First-principles data

- Sr2Ca2SiGe (space group Imma): LDA calculated band gap 0.28 eV
- La2AgAs2O (space group C2/m): HSE06 calculated band gap 0.47 eV
- (110) Sc5Ir4In surface (space group #123), 4.4 Å film: optB88-vdW calculated band gap 0.00 eV
- VSn2 (space group P6422), (0001) surface, 4.9 Å film: PBEsol+DMFT calculated band gap 0.00 eV
- (110) YAgCuIn surface (space group #216), 4.8 Å film: r2SCAN calculated band gap 0.00 eV
- BaSr2Zn4 (space group Immm), (100) surface, 6.6 Å film: PBEsol calculated band gap 0.00 eV
- (010) trivanadium tetrasulfide surface (space group #12), 6.4 Å film: HSE06 (remark: not the ground state; doubtful: the cells may differ in a second way, such as a distortion that only some of them made, so their differences needn't come from the stated change) calculated band gap 1.04 eV
- (10-10) Ni2AgIn2 surface (space group #164), 11.2 Å film: HSE06 calculated band gap 0.00 eV
- (010) Pd4BiAs3 surface (space group #44), 6.0 Å film: HSE12s calculated band gap 0.00 eV
- potassium tribromide (space group #2): HSE06 calculated band gap 2.22 eV
- (101) Nb2MoGa2 surface (space group #127), 9.3 Å film: r2SCAN calculated band gap 0.00 eV
- In6P4SbAs (space group #6): HSE06 calculated band gap 0.59 eV
- AlZrSe (space group #129): SCAN+rVV10 calculated band gap 0.00 eV
- (10-10) dihafnium nitride surface (space group #164), 11.1 Å film: HSE06 calculated band gap 0.00 eV
- FrRbK2Cl4 (space group #10): M06-SX calculated band gap 5.93 eV
- BaPtPdAl2 (space group #67): PBEsol (remark: doubtful: it relaxed to a cell whose proportions differ from the given one's by over 8%) calculated band gap 0.00 eV